- In4Al2N3As3 in P3m1: revTPSS (remark: doubtful: it includes the strain energy of another functional's geometry) heat of formation -0.02 eV/atom
- Cd3Zn2Se5 in Imm2: DFT (PBEsol) heat of formation -0.59 eV/atom
- BaIrGe in P4/nmm: DFT (r2SCAN) heat of formation -0.69 eV/atom
- Sn5Ge3Pb4 in P3m1: DFT (r2SCAN) heat of formation 0.16 eV/atom
- Hg2NCl in P6_3/mmc: hybrid DFT (HSE06) heat of formation 0.10 eV/atom
- Sn2AlTaO6 in R-3: rev-vdW-DF2 heat of formation -2.44 eV/atom
- Nb3Au2 in I4/mmm: PET-MAD-S 1.6 (machine-learned potential) heat of formation -0.18 eV/atom
- Fe2S3N in C2/m, C2/m order with 50% unlike pairs: AM05 (remark: doubtful: it includes the strain energy of another functional's geometry) heat of formation -0.26 eV/atom
- TaNbZr2Ti4As4 in Amm2: optB88-vdW (remark: doubtful: it includes the strain energy of another functional's geometry) heat of formation -0.75 eV/atom
- LaPt4CuGa2 in C2/m: SevenNet-l3i5 (machine-learned potential) heat of formation -0.74 eV/atom
- TiTaO4 in P2/c: DFT (PBEsol) heat of formation -2.92 eV/atom
- N2SeS2O2 in C2/c: rev-vdW-DF2 heat of formation -0.20 eV/atom
- SrNiP6 in C2/m: DFT (PBEsol) heat of formation -0.38 eV/atom
- TaSbO5 in Pmc2_1: WC (remark: doubtful: it includes the strain energy of another functional's geometry) heat of formation -2.05 eV/atom
- ZrPdGa in P63/mmc: revTPSS (remark: doubtful: it includes the strain energy of another functional's geometry) heat of formation -0.80 eV/atom
- Cu2Ag in P6_3/mmc: TM (remark: doubtful: it includes the strain energy of another functional's geometry) heat of formation 0.21 eV/atom
- Sc3IrO6 in R-3: SevenNet-l3i5 (machine-learned potential) heat of formation -2.73 eV/atom
- Ti4C2PSe in P-6m2: DFT (LDA) (remark: doubtful: it includes the strain energy of another functional's geometry) heat of formation -1.15 eV/atom
- C10F8N2 in P21/c: rVV10 heat of formation -0.64 eV/atom
- Sr2IrPtGa4 in Amm2: PET-MAD-S 1.6 (machine-learned potential) heat of formation -0.74 eV/atom
- Sn2GePb in P-6m2: MS2 (remark: doubtful: it includes the strain energy of another functional's geometry) heat of formation 0.16 eV/atom
- LiNCO in Cmcm: DFT (LDA) (remark: doubtful: it includes the strain energy of another functional's geometry) heat of formation -1.12 eV/atom
- Hf2Co4MgZn in Amm2: hybrid DFT (HSE06) heat of formation -0.01 eV/atom
- AgGaSTe in P3m1: r²SCAN+D3(BJ) heat of formation 0.01 eV/atom